DFT results

According to rev-vdW-DF2, the Rh(CH3)F5 adsorbate on the Al/Rh-terminated RhAl(110) facet (remark: this method missed its lab check; some starts fell apart, so it may be short-lived) has a formation energy (against Rh(s), CH4(g), HF(g) and H2(g)) of 1.19 eV.